Calculated properties

formula & symmetry & case & lab value & method & remark & ΔHf [eV atom⁻¹] \\
\hline
orthorhombic SnGeO2S2 & #65 & - & - & PBE & - & -0.7 \\
orthorhombic ZnVCrO4 & #74 & - & - & PBEsol & - & -2.0 \\
Ta2Se3S & - & two-dimensional crystal & - & PBE & - & -0.9 \\
trigonal In3GaSe3S & #156 & - & - & r2SCAN+D3(BJ) & doubtful: it includes the strain energy of another functional's geometry & -0.7 \\
monoclinic Ga5AlP3As3 & #8 & - & - & r2SCAN & doubtful: it includes the strain energy of another functional's geometry & -0.5 \\
K2Be2AsP & P-6m2 & - & - & PET-OMAD-S (machine-learned potential) & - & -0.4 \\
HfGeO4 & P-4m2 & - & - & PW91 & doubtful: it includes the strain energy of another functional's geometry & -2.4 \\
cubic germanium antimonide (GeSb) & #221 & - & - & PBE & - & 0.3 \\
rhombohedral MgCd4O5 & #166 & - & - & PBEsol & - & -1.5 \\
trigonal NbZrSnO6 & #156 & - & - & PBE & - & -2.4 \\
rhombohedral V2AlGaO6 & #146 & - & - & LDA & doubtful: it includes the strain energy of another functional's geometry & -2.6 \\
trigonal Ge3Si & #156 & - & - & LAK & doubtful: it includes the strain energy of another functional's geometry & 0.1 \\
alpha-quartz silica & #154 & - & formation enthalpy -910.94 kJ/mol (alpha, 298 K) & PBE & - & -2.8 \\
trigonal PbMgS2 & #156 & - & - & r2SCAN & - & -1.0 \\
monoclinic Cu7GeO8 & #8 & - & - & LDA & doubtful: it includes the strain energy of another functional's geometry & -0.7 \\
cubic AgAu2Sn & #216 & - & - & PBE & - & 0.0 \\
rhombohedral PbSnCTe & #160 & - & - & rVV10 & - & 0.7 \\
monoclinic cuprous aluminum tetrachloride (CuAlCl4) & #10 & - & - & optB88-vdW & doubtful: it includes the strain energy of another functional's geometry & -1.3 \\
hexagonal Co2Pt2VGe & #187 & - & - & PBE & doubtful: it includes the strain energy of another functional's geometry & -0.1 \\
tetragonal In2AsBi & #115 & - & - & r2SCAN & - & 0.0 \\
tetragonal Co2Cu & #140 & - & - & SCAN & doubtful: it includes the strain energy of another functional's geometry & 0.4 \\
monoclinic CoPdGeSi & #4 & - & - & PET-OMat-S (machine-learned potential) & - & -0.3 \\
Fe3Co4Ni2Sn3 & P-3m1 & - & - & PBEsol & doubtful: it includes the strain energy of another functional's geometry & 0.0 \\
orthorhombic GaAl2P2As & #44 & - & - & PET-OMat-S (machine-learned potential) & - & -0.5 \\
rhombohedral Mg2PBr & #160 & - & - & PET-OMat-S+D3(BJ) (machine-learned potential) & - & -0.8 \\
Al4As3P & P3m1 & - & - & SevenNet-l3i5+D3(BJ) (machine-learned potential) & - & -0.5 \\
monoclinic InGaAlAs3 & #8 & - & - & PBE & doubtful: it includes the strain energy of another functional's geometry & -0.3 \\
Co3Ni2Si10 & C2/m & - & - & PBE & - & -0.5 \\
tetragonal PbHgS2 & #140 & - & - & LDA & - & -0.3 \\
rhombohedral Al2B3As5 & #160 & - & - & r2SCAN & - & -0.1 \\
tetragonal LiLaRu2O6 & #123 & - & - & PBEsol & - & -1.7 \\
cubic Si3Fe & #225 & - & - & MACE-MPA-0 (machine-learned potential) & - & 0.3 \\